* hydroxylated α-cristobalite SiO2(101) (single silanols, 4.9 OH/nm²), band of the O-H stretch of weakly hydrogen-bonded OH bonded to Si (the higher in wavenumber of 2 such; 2 modes per cell) at the reacting site before the step O-H* + Si(nPr)(OMe)3 → O-Si(OMe)3* + C3H8, cell covering 1.6 square nanometres: GGA-PBEsol (remark: not checked against measurements; rough, from few k-points) infrared intensity (per cell, summed over both in-plane directions) 780 km/mol
* amorphous In2O3, O atom (bonded to 3 In; 3.19 Å from the defect) at an O vacancy with one H 2.8 Å away (charge -1; as H on metal; the missing O was bonded to 4 In; the metals nearest to the vacant site are In at 1.8 Å, In at 2.1 Å, In at 2.1 Å, In at 2.6 Å and In at 3.7 Å): HSE06 on r2SCAN geometries (remark: such values missed their lab check; a learned potential made the glass; it may ionize in a larger cell; metals trap two of the electrons, and in HSE06 such forms are almost never as stable as charge +1) quadrupole coupling C_Q of ¹⁷O 5.75 MHz
* surface reaction CH2CHCHC_ads → CHCHCHC_ads + H_ads on single-crystal Ir(100): harmonic transition-state theory on rev-vdW-DF2 (remark: this method missed its lab check on barriers) log10 of the forward rate constant in s⁻¹ (200 °C) 11.4, log10 of the forward rate constant in s⁻¹ (300 °C) 11.6, log10 of the forward rate constant in s⁻¹ (400 °C) 11.8, log10 of the backward rate constant in s⁻¹ (300 °C, per site at unit coverages) 7.2
* interstitial H near the Al2O3/InP(001) interface, the InP being In-terminated, 9.1 Å into the InP from interface 1, the upper cation-terminated (001) face of InP against Al2O3, bonded to 1 P at charge +1, bonded to 1 In at charge -1: HISS (remark: one site in one model; shallow levels aren't counted; its depth differs with its charge) stable charge with the Fermi level at the VBM of InP 1 e, stable charge with the Fermi level at the CBM of InP -1 e
* SiH2I2 + PH3 → PH2SiH2I + HI (gas-phase protonolysis): PBE0-D3(BJ)//ωB97X-D3(BJ) reaction enthalpy at 298 K 50.2 kJ/mol
* [Ru(C2H4NO2)(OH)3(H2O)] dissolved in water, octahedral, triplet, ligand bound by 1 amine N and 1 carboxyl O; ligand, in any protonation state: glycinate: B3LYP-D4/C-PCM with 12 explicit outer waters mean bond length from Ru to the ligand's carboxyl O 2.040 Å, mean bond length from Ru to the ligand's amine N 2.068 Å, mean bond length from Ru to hydroxide 1.952 Å, mean bond length from Ru to water 2.095 Å, number of hydrogen bonds donated to the outer waters 5, number of hydrogen bonds accepted from the outer waters 5
* Ga2O3 in C2/m, (010) face, β-gallia-type structure, axes b < c < a, β = 104°, 13.7 Å slab, relaxed in the 1×1 cell, a cut that shares one atomic plane's atoms between the two sides, with Ga and O outermost on both sides, for the Ga atom 0.43 Å below the outermost atom: r²SCAN (remark: a lower structure may be missing; may depend on the slab's thickness; the clean faces are a reconstruction, which may need heat to form) outward displacement from the bulk site -0.28 Å, lateral displacement from the bulk site 0.68 Å, Bader charge 1.89 e, shortest Ga-O distance 1.797 Å
* VSi2 in P6222, F bound to the V vacancy, vacancy creation plus F insertion beside 3 Si, HF dissociating to supply F and give off H2, removed V at the pure element's chemical potential: r2SCAN+rVV10 on rescaled r2SCAN geometries (remark: not checked against measurements) solution energy (without zero-point energy) 4.80 eV, solution energy (with zero-point energy from r2SCAN) 4.74 eV
* (001)Si/Si3N4 structure, N atom (bonded to 3 Si at 1.72 to 1.78 Å; 4.2 Å from the defect's centre; 0.3 Å into the amorphous Si3N4 from the interface) at a Si vacancy (charge -1; spin moment 1 μB; 3.8 Å into the Si from the interface) in a stack: HSE06 ΔSCF (remark: atoms' shifts narrowly missed their lab check; one small model of the interface; the mean of any spin-split line; atoms move off their sites) core-level N 1s binding-energy shift (relative to the mean line inside the amorphous Si3N4 without the defect) -0.85 eV
* H at an interstitial site in amorphous In-Si-Zn oxide (In:Si:Zn = 3:1:2 at. ratio), sample #1, 145 atoms: r2SCAN + transition-state theory (remark: a learned potential made the glass; the activation energy is too high, to judge by measurements on In-Ga-Zn oxides) log10 of the defect's diffusivity in cm²/s (charge +1, at 100 °C) -19.3, log10 of the defect's diffusivity in cm²/s (charge +1, at 200 °C) -15.5, log10 of the defect's diffusivity in cm²/s (charge +1, at 300 °C) -13.1, log10 of the defect's diffusivity in cm²/s (charge +1, at 400 °C) -11.4
* transfer of one hydrogen atom from AlH(CH3)2* to the surface, leaving Al(CH3)2*, on NiAl(110) (Al/Ni-terminated, 7.5 preadsorbed CH3/nm²), 0.94 nm² of surface per periodic cell: optB88-vdW//rev-vdW-DF2 (remark: this method puts whole depositions too far uphill; the layer rearranges into a lower form than its reference; an adsorbed state may be short-lived; the layer rearranges into a higher form than its reference, and a lower one may exist; the layer has a lower arrangement that the search missed) reaction energy (each species adsorbed separately) -0.11 eV
* GaAl3P4 in P-43m, As in an interstitial position (As_i), ordered alloy, chemical potentials referenced to the elemental phases: HSE (remark: a lower state may be missing; not checked against measurements) formation energy with Fermi level in mid gap 3.66 eV, most stable charge with Fermi level in mid gap 1 e, formation energy with Fermi level at valence band top (charge +1) 2.50 eV, formation energy with Fermi level at valence band top (charge -1) 5.57 eV
* monoclinic ZrO2, Si atom occupying a Zr lattice site neighboring a Sr atom occupying a Zr lattice site (Si_Zr–Sr_Zr), charge -1, spin 1/2, about C1 symmetry, nucleus: Sr with 8 O at 2.27 to 3.05 Å, part of the defect, 4.59 Å from the atom with the most spin: HSE (remark: this charge is never the stable one) quadrupole coupling eQVzz/h of ⁸⁷Sr 91.6 MHz, field-gradient asymmetry η 0.87, net spin on the atom (in its Voronoi cell) 0.006 electrons, net s spin on the atom (in its PAW sphere) 0.001 electrons, net p spin on the atom (in its PAW sphere) 0.002 electrons, net d spin on the atom (in its PAW sphere) 0.004 electrons
* tetragonal SrTiO3(001) (TiO2 termination), clean at the outset, after O→Cl exchange of 0.8 O per nm² with 2 Cl per O removed, simulation cell with a 1.21 nm² cross-section parallel to the surface: r2SCAN+rVV10 (remark: from a provisional projection) mean ICOHP of the intact back bonds to O before the modification (surface Ti bonded to 1 Cl of the added atoms) -4.86 eV, mean ICOHP of the intact back bonds to O after the modification (surface Ti bonded to 1 Cl of the added atoms) -4.90 eV
* wurtzite AlN in P63mc, Hf on Al's site next to Sc on Al's site, charge -1, spin 1, about Cs symmetry, nucleus: Al with 4 N at 1.88 to 1.90 Å, 5.39 Å from the atom with the most spin, mean of 2 alike: DD-PBE0 on HSE06 geometries quadrupole coupling eQVzz/h of ²⁷Al 1.91 MHz, net spin on the atom (in its Voronoi cell) 0.003 electrons
* wurtzite Al0.86Sc0.14N(0001) film sandwiched between V-terminated VN(111) electrodes under short-circuit conditions, monodomain ordered-alloy ferroelectric (zigzag minority-cation chains) 8 cation layers thick, B1 VN constrained to its in-plane lattice, abrupt interfaces: PBEsol on r2SCAN+rVV10 geometries (remark: the same calculation in r2SCAN+rVV10 missed its lab check; includes any change in the interface's bonding) change in the electron barrier on polarization switching (pointing away from the electrode minus toward it) -0.84 eV